formula, symmetry, theory, total magnetic moment per atom [μB per atom]
Co5Cu, "P-62m, #189", DFT (PBEsol), 1.36